TASK gives V_O near the amorphous-Al₂O₃/SnO(001) interface (0.8 Å deep in the a-Al₂O₃ layer measured from interface 2, bonded to 2 Al) (remark: one site in one model; one charge is only metastable; the same calculation in HSE06 missed its lab check) an ε(+1/0) − E_VBM, SnO of -0.50 eV.